Computed values

formula, space group, case, theory, total magnetic moment per atom [μ_B/atom]
VSeS, "Pm, No. 6", "AFM, alternating (010) planes", r2SCAN+D3(BJ), 0.00